Computed values

Crystal & Space group & Case & Functional & Remark & Result \\
\hline
Al₂PAs & Cm & at 6 GPa & PBE0 & - & theoretical band gap 2.70 eV \\
Sr2HfTiO6 & Pmm2 & +2.25% uniaxial strain along [100], other dimensions held & DFT (PBEsol) & doubtful & hole mass (harmonic mean over directions) 1.315 m_e; energy relative to the unstrained cell 6.001 meV/atom \\